Calculated properties

Sm₅Ge₃C (P6₃/mcm) was studied in r2SCAN meta-GGA, where its imaginary part of the interband dielectric function at 0.5 eV equals 28, its imaginary part of the interband dielectric function at 0.75 eV equals 23, its imaginary part of the interband dielectric function at 1 eV equals 29, its imaginary part of the interband dielectric function at 1.25 eV equals 17, its imaginary part of the interband dielectric function at 1.5 eV equals 16 and its imaginary part of the interband dielectric function at 2 eV equals 15.
Within r2SCAN+U shifted to the HSE06 gap, MgCr3(SO4)6 (P1) is found to have a computed absorption edge offset above E_g of 0.02 eV, a photon energy hν at the 10 per micron onset of direct absorption of 1.14 eV, a direct contribution to the absorption coefficient at 589 nm of 6.6 per μm and an ideal solar cell efficiency for a 0.5 μm thick absorber with direct absorption only of 30.7 %.
Within r2SCAN meta-GGA, V₆MnIn (Pm3̄) is found to have a magnetic moment per atom of 0.05 μ_B/atom.
Within r2SCAN meta-GGA, Mg₃In₁₂Sn (P4/mmm) is found to have a volume-normalized absorption cross section of a small nanosphere in water (400–700 nm) of 3.5 μm²/μm³ and a volume-normalized absorption cross section of a small nanosphere in water (700–1350 nm) of 0.82 μm²/μm³.
Within r2SCAN meta-GGA, SrCoN₃ (C2/m) (remark: With all its spins parallel, the crystal lies 80 meV per spin above this order in r2SCAN, which is far less than in the model. So its spins don't follow the model, and none of these values can be relied on) is found to have a ⟨μ_spin(Co)⟩ including induced moments of 0.62 μB.
La₂Cu₄AgGa₃ (P4̄m2) was studied in r2SCAN meta-GGA, where its maximum ρλ over the transport axes equals 24.9 ×10⁻¹⁶ Ω m².
Within r2SCAN+U shifted to the HSE06 gap, Li₂Fe₄O₃F₈ (P1̄) is found to have a photon energy hν at the 1 per micron onset of direct absorption of 3.73 eV, a computed absorption edge offset above E_g of 0.02 eV, a photon energy hν at the 10 per micron onset of direct absorption of 3.95 eV, a direct contribution to the absorption coefficient at 589 nm of 0.00 per μm and an ideal solar cell efficiency for a 0.5 μm thick absorber with direct absorption only of 0.4 %.
CuVO4 (Imma) was studied in r2SCAN+rVV10, where its energy offset between the first and second valence bands equals 0.23 eV.
Within r2SCAN meta-GGA, Ag₂Sb (C2/m) is found to have an unscreened Drude ħω_p of 5.92 eV, a lowest principal unscreened plasma frequency of 4.42 eV, an energy of the lowest plasmon mode of 11.31 eV, a localized surface plasmon resonance quality factor −ε_1/ε_2 at 633 nm of 0.44, an absorptance averaged over the solar spectrum in the opaque limit of 33 % and a visible light transmittance of a 10 nm film of 23 %.
Within r2SCAN meta-GGA, Ba₂Cu₄InGe₃ (P4̄m2) is found to have a spectral width of the indefinite-permittivity range of 0.00 eV and an interband ε_2 averaged over 800–2500 nm of 27.
MoNi₃Pd₃ (P6₃/m) was studied in r2SCAN meta-GGA, where its CIE 1976 lightness equals 86, its colour parameter a* equals -1, its CIELAB yellow-blue coordinate b* equals 1 and its CIELAB chroma C* equals 1.
Ni6Zn5Sn (Cmmm) was studied in r2SCAN meta-GGA, where its Ni–Zn nearest-neighbor distance equals 2.48 angstrom and its Ni–Sn nearest-neighbor distance equals 2.58 angstrom.
Within HSE06 hybrid DFT, NaNiF4 (P21/c) is found to have a size of the largest magnetic moment inside any nickel atomic sphere of 0.90 μB.
Within r2SCAN meta-GGA, CuAgAl2 (Cmcm) is found to have a Re ε_r at 633 nm wavelength of -16 and a dielectric loss factor ε″ at 633 nm wavelength of 44.
Within r2SCAN meta-GGA, WRh₃Ir₂ (Pmmn) is found to have a Re ε_r at 633 nm wavelength of -5.7 and a dielectric loss factor ε″ at 633 nm wavelength of 41.
Sc₂Mg₂Zn₁₅ (R3̄m) was studied in r2SCAN meta-GGA, where its imaginary part of the interband dielectric function at 3 eV equals 20 and its imaginary part of the interband dielectric function at 5 eV equals 4.3.
La2MgNi9 (R3m) was studied in r2SCAN meta-GGA, where its 5d-projected local density of states at the Fermi level per eV per lanthanum atom equals 0.43, its 4f-projected local density of states at the Fermi level per eV per lanthanum atom equals 0.060 and its 3d-projected local density of states at the Fermi level per eV per nickel atom equals 0.69.
Ce6Mg23Sn (Fm-3m) was studied in r2SCAN meta-GGA, where its magnetization equals 0.039 T and its spin polarization at the Fermi level equals 4 %.
Within r2SCAN+rVV10, Rb2OsCl6 (I4/mmm) is found to have a principal component of the electric field gradient at the rubidium site of -0.98 ×10²¹ V/m², a Rb-site field-gradient asymmetry parameter of 0.00, a magnitude of the Rb quadrupole coupling constant of 3.18 MHz and a maximum rubidium nuclear quadrupole resonance (NQR) frequency of 1.59 MHz.
TlBiCdF₆ (P3̄1c) was studied in r2SCAN meta-GGA, where its average Bader volume of Tl equals 32.8 Å^3, its average Bader volume of Bi equals 18.4 Å^3, its average Bader volume of Cd equals 15.0 Å^3 and its average Bader volume of F equals 18.0 Å^3.
Within r2SCAN meta-GGA, Ti₄Pd (I4/mmm) is found to have an E_form of -0.23 eV/atom.
BiZnF₆ (R3̄) was studied in r2SCAN meta-GGA, where its average Bi Bader charge equals 2.57 e, its average Zn Bader charge equals 1.60 e and its average F Bader charge equals -0.70 e.
Within r2SCAN+rVV10, NaNpH2Cl8 (P-1) is found to have a N_v at 300 K of 4.5e+20 cm^-3, an energy separation to the next valence band of the same spin of 0.29 eV and a ΔE to VB top of opposite spin of 0.86 eV.
Within r2SCAN meta-GGA, SrY3Ru (Pmma) is found to have a local magnetic moment on Sr of 0.11 μB and a local magnetic moment on Ru of -0.05 μB.